r²SCAN predicts that the (031) surface of Mg2Pd6P (space group Immm) has a surface energy of 1.37 J/m².

r2SCAN+rVV10 predicts that the (0001) facet of Sb2TeBr (space group R-3m, no. 166) has a surface energy of 0.11 J/m².

r²SCAN predicts that the (100) facet of sulvanite Cu3NbSe4 (space group P-43m, no. 215) has a surface energy of 0.46 J/m².

r2SCAN+rVV10 gives the (110) facet of InSn3Te4 (space group P4/mmm, no. 123) a surface energy of 0.33 J/m².